Computed values

Compound  Case  Functional  Remark  Cl 2p3/2 binding energy (referenced to the vacuum level of the adsorbate-free surface, calibrated to one measured line) [eV]
clean (100) surface of silicon with p(2×2) ordering of buckled dimers  Cl atom (bonded to Zr; one of 2 alike) of intact adsorbed ZrCl4, coverage 0.85 per nm²  HSE06 ΔSCF on r²SCAN+rVV10 geometries  its lab check passed, but had no case like this; partly dissociated, with a bond stretched by over 18%; at best metastable, as a reacted form is lower  203.10
bare a-InGaZnO4 surface  Cl atom (bonded to Ti) of intact adsorbed TiCl4, coverage 0.86 per nm²  r²SCAN ΔSCF on r²SCAN+rVV10 geometries  its lab check passed, but had no case like this; one small patch, and a learned potential made the glass  204.21